{"formula": "dissociation of adsorbed CH₃NHCH into adsorbed CH₃NHC and H on Co(0001)", "xc": "r2SCAN+rVV10//rev-vdW-DF2", "remark": "not checked against measurements", "reaction energy with each species adsorbed separately [eV]": -0.45}
{"formula": "amorphous SiO₂ surface bearing 4.1 OH groups per nm²", "case": "MoO2Cl2 adsorbed on a full inhibitor layer of tris(dimethylamino)(methyl)silane (bound by SiMe(NMe2)3 + H* → SiC5H15N2* + C2H7N; 1.4 per nm²), 1.45 nm² supercell", "xc": "r2SCAN+rVV10", "remark": "one patch of a glass that a learned potential made; the slab has a lower form", "nearest-neighbor distance from the molecule's Mo to surface O [angstrom]": 2.50, "z-position of the precursor Mo relative to the top heavy atom of the undisturbed layer [angstrom]": -1.5, "Bader charge of the adsorbate [e]": -0.06}
{"formula": "SiH₂F₂ on Ir(211)", "xc": "rev-vdW-DF2", "remark": "this method missed its lab check on binding energies; some starts fell apart, so it may be short-lived", "ΔG_ads (harmonic approximation, 200 °C, 10 Pa) [eV]": 0.77, "ΔG_ads (harmonic approximation, 300 °C, 10 Pa) [eV]": 0.98, "ΔG_ads (harmonic approximation, 400 °C, 10 Pa) [eV]": 1.19}
{"formula": "wurtzite ZnO alloyed with Mg at 16.7% of the cation sites", "case": "(0001) film, ε_xx = ε_yy = -2%, single SQS cell (Zn₄₀Mg₈O₄₈)", "xc": "DFT (LDA)", "remark": "not checked against measurements", "static relative permittivity ε_r normal to c at constant strain": 8.11, "c-axis static dielectric constant, strain-clamped": 8.73}